Computed values

Task: estimate the r2SCAN+rVV10 result for BaCa₃Se₄ (space group Cmmm).
Answer: computed smallest direct gap 2.315 eV

Task: estimate the PBEsol result for Al₃P₂As (space group Imm2) (at a pressure of 1 GPa) (remark: without LO-TO splitting).
Answer: highest zone-center phonon frequency 438 cm⁻¹

Q: What does PET-OMAD-S (machine-learned potential) give for RuRhPt₂ (space group P4/mmm)?
A: The shear modulus (Hill average) is 146.9 GPa, the Young's modulus (Hill average) is 377.3 GPa, the elastic constant C11 is 452.4 GPa, the elastic constant C12 is 200.0 GPa, the elastic constant C13 is 219.5 GPa and the elastic constant C33 is 436.0 GPa.

Q: What does HSE06 give for OsSi₄P₄ (space group P1) (+3% strain along the [010] axis, no transverse cell relaxation)?
A: The computed band gap is 2.18 eV.

Q: What does r2SCAN give for davemaoite (CaSiO₃) (space group Pm3̄m) (-1% [001] uniaxial strain)?
A: The density is 4.253 g/cm³, the mean distance to the nearest neighbour is 1.927 Å, the shortest distance from Ca to its first shell of neighbours is 2.516 Å, the longest distance from Ca to its first shell of neighbours is 2.533 Å and the mean transverse strain is 0.310 %.
In the lab, unstrained CaSiO3 (perovskite, Pm-3m) shows a density of 4.23 g/cm³ (298 K).

Task: estimate the r2SCAN+D3(BJ) result for Sn₃S₂Se₄ (space group Cm) (+1.5% equibiaxial strain in (001), other strain components zero).
Answer: lowest optical phonon at the zone centre (negative if imaginary) 53.21 cm⁻¹

Task: estimate the HSE12s result for ZnHfN₂ (space group I4₁/amd).
Answer: computed band gap 2.12 eV

Q: What does LDA give for Al3BN2P2 (space group P-4m2) (+1.6% biaxial strain in the (001) plane)?
A: The lowest optical phonon at the zone centre (negative if imaginary) is 175.1 cm⁻¹.

Q: What does PBEsol give for Cd₂AlIn₃O₈ (space group R3̄m)?
A: The mean electron effective mass is 0.19 electron masses.

Task: estimate the r2SCAN+D3(BJ)-ATM+SOC result for TiTa4Mo (space group C2/m) (-0.75% uniaxial strain along [100]).
Answer: density of states within about 0.2 eV of the Fermi level 1.208 states/eV per atom, energy relative to the unstrained cell 0.533 meV/atom and uniaxial stress, positive in tension -1.330 GPa

Q: What does PET-OMat-S (machine-learned potential) give for Zr₂AuGa (space group Pmm2) (remark: without LO-TO splitting)?
A: The highest zone-center phonon frequency is 205 cm⁻¹.

Q: What does HSE06 give for ZnTe (+1.2% [110] uniaxial strain)?
A: The computed band gap is 2.17 eV.
Measurements on unstrained ZnTe (sphalerite, F-43m) find a band gap of 2.25 eV (at Γ).